r²SCAN+rVV10 predicts that Cl adsorbed on clean Ta(110), coverage 3.3 nm⁻² (cell area 0.92 nm²) has a mean Bader charge (added Cl bonded to 3 Ta) of -0.73 e and a mean Cl-Ta bond length (added Cl bonded to 3 Ta) of 2.603 Å. r²SCAN+rVV10 gives Si(111), with one OH on each top Si atom, after replacing 0.9 OH per nm² by F (1.15 nm² cell) a mean Bader charge (added F bonded to 1 Si) of -0.88 e and a mean F-Si bond length (added F bonded to 1 Si) of 1.623 Å. r²SCAN+rVV10 gives initially bare α-MoO3(010), after adsorbing 5.4 HBr per nm² (1.29 nm² cell) (remark: a rebuilt layer, which a real surface needn't reach; the slab may be too thin) a mean Bader charge (added Br bonded to 1 Mo) of -0.37 e and a mean Br-Mo bond length (added Br bonded to 1 Mo) of 2.422 Å. r²SCAN+rVV10 predicts that Cl adsorbed on clean Au(111), coverage 6.9 nm⁻² (cell area 0.87 nm²) (remark: a rebuilt layer, which a real surface needn't reach) has a mean Bader charge (added Cl bonded to 2 Au) of -0.37 e and a mean Cl-Au bond length (added Cl bonded to 2 Au) of 2.469 Å. r²SCAN+rVV10 predicts that the previously adsorbate-free (111) face of Cu₂O loaded with 4.8 HCl per square nanometer (cell area 1.24 nm²) (remark: a rebuilt layer, which a real surface needn't reach) has a mean Bader charge (added Cl bonded to 1 Cu) of -0.60 e and a mean Cl-Cu bond length (added Cl bonded to 1 Cu) of 2.084 Å. r²SCAN+rVV10 predicts that initially bare 4H-SiC(112̄0) after adsorption of 7.5 S per nm² (cell area 1.07 nm²) has a mean Bader charge (added S bonded to 1 C and 1 Si) of -0.56 e, a mean S-Si bond length (added S bonded to 1 C and 1 Si) of 2.344 Å and a mean S-C bond length (added S bonded to 1 C and 1 Si) of 1.863 Å. r²SCAN+rVV10 gives the initially bare (110) surface of rutile SnO₂ after exchanging 0.8 oxygen atoms per square nanometer for 2 bromine atoms apiece (cell area 1.29 nm²) (remark: sensitive to the slab's thickness) a mean Bader charge (added Br bonded to 2 Sn) of -0.49 e and a mean Br-Sn bond length (added Br bonded to 2 Sn) of 2.661 Å. r²SCAN+rVV10 predicts that initially bare Rh(100), after adsorbing 3.5 Cl per nm² (1.15 nm² cell) (remark: its electronic state is in doubt) has a mean Bader charge (added Cl bonded to 4 Rh) of -0.44 e and a mean Cl-Rh bond length (added Cl bonded to 4 Rh) of 2.499 Å. r²SCAN+rVV10 predicts that anatase TiO₂(001) with 1.6 HBr per nm² adsorbed on the clean surface (cell area 1.28 nm²) (remark: a rebuilt layer, which a real surface needn't reach; the starting surface has a lower form) has a mean Bader charge (added Br bonded to 1 Ti) of -0.57 e and a mean Br-Ti bond length (added Br bonded to 1 Ti) of 2.466 Å. r²SCAN+rVV10 predicts that diamond(100)-(2×1), with one H on each dimer atom, after replacing 11.9 H per nm² by Br (cell area 1.01 nm²) (remark: a rebuilt layer, which a real surface needn't reach) has a mean Bader charge (added Br bonded to 1 C) of -0.03 e and a mean Br-C bond length (added Br bonded to 1 C) of 1.933 Å. r²SCAN+rVV10 predicts that β-Si₃N₄(101̄0) terminated by 4.5 NH₂ and 4.5 NH per nm², after substitution of 3.0 NH₂ per nm² by F (cell area 1.32 nm²) has a mean Bader charge (added F bonded to 1 Si) of -0.88 e and a mean F-Si bond length (added F bonded to 1 Si) of 1.603 Å. r²SCAN+rVV10 gives Br adsorbed on clean Ir(100), coverage 0.9 nm⁻² (cell area 1.18 nm²) a mean Bader charge (added Br bonded to 4 Ir) of -0.22 e and a mean Br-Ir bond length (added Br bonded to 4 Ir) of 2.667 Å.